- MgC2, (110) film, about 14 Å thick, with Si for the outermost C: HSE06 calculated band gap E$_{g}$ 2.5 eV
- Mg3SiGe [Pmc21]: HSE03 calculated band gap E$_{g}$ 0.0 eV
- Ti$_{2}$GaC [#166]: HSE06 calculated band gap E$_{g}$ 0.0 eV
- Ca3La2 [R-3m]: HISS calculated band gap E$_{g}$ 0.0 eV
- (110)-oriented TiTa surface [#123], t$_{film}$ = 8.2 Å: HSE03 calculated band gap E$_{g}$ 0.0 eV
- (10$\bar{1}$0)-oriented Sc$_{3}$RuGa$_{2}$Al$_{3}$ surface [#189], t$_{film}$ = 5.7 Å: HSEsol calculated band gap E$_{g}$ 0.0 eV
- W2IrRh [I4/mmm]: HSEsol calculated band gap E$_{g}$ 0.0 eV
- Hf$_{3}$Co$_{2}$Au$_{3}$ [#189]: HSE06 calculated band gap E$_{g}$ 0.0 eV
- Cd$_{2}$SnO$_{4}$ [#12]: HISS+SOC calculated band gap E$_{g}$ 2.9 eV
- (11$\bar{2}$0)-oriented BaRh$_{2}$In surface [#166], t$_{film}$ = 11.5 Å: HSE06 calculated band gap E$_{g}$ 0.0 eV
- AlSCl [#156], ultrathin sheet, 1 monolayer: HSE06+D3 calculated band gap E$_{g}$ 4.8 eV
- Co$_{2}$FeNi [#25]: BEEF-vdW calculated band gap E$_{g}$ 0.0 eV
- Ta2Se3 [P21/m]: r2SCAN+SOC calculated band gap E$_{g}$ 0.0 eV
- NiZrGeAs [#129]: PBEsol+DMFT calculated band gap E$_{g}$ 0.0 eV
- Sr$_{4}$ZnCdGe$_{4}$O$_{2}$S$_{12}$ [#81]: HSE06 calculated band gap E$_{g}$ 3.7 eV
- Ti6Ta2Mo [P-3], (11-20) surface, 3.9 Å film: HSE06 calculated band gap E$_{g}$ 0.0 eV
- PdCuSn [#129]: PBEsol+DMFT calculated band gap E$_{g}$ 0.0 eV
- (10$\bar{1}$0)-oriented Pd$_{6}$InBi$_{2}$ surface [#189], t$_{film}$ = 19.5 Å: HSE12s calculated band gap E$_{g}$ 0.0 eV
- (110)-oriented Mg$_{2}$ScZn surface [#99], t$_{film}$ = 4.4 Å: HSE06 calculated band gap E$_{g}$ 0.0 eV
- (010)-oriented Ti$_{5}$WGe$_{2}$Si$_{2}$ surface [#65], t$_{film}$ = 4.4 Å: HSE06 calculated band gap E$_{g}$ 0.0 eV
- TiAu9 [C2/m], (010) surface, 8.0 Å film: HSEsol calculated band gap E$_{g}$ 0.0 eV
- MnNi$_{3}$Te$_{2}$Se$_{2}$ [#35]: PBEsol calculated band gap E$_{g}$ 0.0 eV
- RuTlTeO$_{6}$ [#149]: HISS calculated band gap E$_{g}$ 0.0 eV
- (10$\bar{1}$0)-oriented CsKNa$_{2}$Te$_{2}$ surface [#164], t$_{film}$ = 9.3 Å: AM05 calculated band gap E$_{g}$ 1.5 eV
- SrCaMgP$_{2}$ [#36]: r2SCAN calculated band gap E$_{g}$ 1.5 eV
- Sc$_{2}$TiO$_{5}$ [#63]: PBEsol+U calculated band gap E$_{g}$ 3.6 eV
- (100)-oriented SrLaCo surface [#63], t$_{film}$ = 7.8 Å: HSE06 calculated band gap E$_{g}$ 0.0 eV
- cubic Fr₂NaAlCl₆(110) surface [#225], t_film = 10.9 Å: HSE06 calculated band gap E$_{g}$ 5.0 eV
- (10$\bar{1}$0)-oriented C14 Laves phase BaMg$_{2}$ surface, t$_{film}$ = 11.3 Å: LDA calculated band gap E$_{g}$ 0.0 eV
- Bi3SbSe6 [P21/m], (010) surface, 4.1 Å film: HSE12s calculated band gap E$_{g}$ 2.1 eV
- (100)-oriented Sr$_{2}$MnO$_{3}$F surface [#129], t$_{film}$ = 7.6 Å: HSE12s (remark: not the ground state) calculated band gap E$_{g}$ 2.4 eV
- Mg2NF [I41/amd], (110) surface, 5.9 Å film: HSEsol calculated band gap E$_{g}$ 1.9 eV